| compound | space group | case | method | remark | result |
|---|---|---|---|---|---|
| MnCoB | Fmmm, No. 69 | (131) slab | r²SCAN | - | surface energy per unit area 2.37 J m⁻² |
| BiPd2ZrS6 | P-1, No. 2 | - | r2SCAN+rVV10 | - | crystal density 5.09 g/cm3; formation energy with respect to competing phases 152 meV per atom; cohesive energy 4.29 eV/atom |
| MnPO4 | Pnma | - | r²SCAN | - | maximum local moment m_max 3.22 μ_B; saturation magnetisation μ_0M_s 0.00 T; energetic preference for ferromagnetism over the lowest-lying alternative ordering -19 meV per magnetic atom |
| AuVCl6 | P-1, No. 2 | - | r2SCAN+U+rVV10 | the magnetic order is undecided | magnetization M 0.25 μ_B/atom |
| MoAl4C3 | R3m, No. 160 | - | r²SCAN | - | calculated energy gap 0.00 eV |
| Ga3SbAs2 | P42/mmc | - | r2SCAN+rVV10 | - | crystal density 5.41 g/cm3; formation energy with respect to competing phases 195 meV per atom; cohesive energy 3.17 eV/atom; electronic density of states at the Fermi level N(EF) 0.22 per eV per atom |
| Mn2FeSe3 | P4/nmm, No. 129 | - | r²SCAN | - | calculated energy gap 0.00 eV |
| K2Fe2Si2O7(O2) | P-1, No. 2 | - | HSE | - | calculated smallest direct gap 4.01 eV |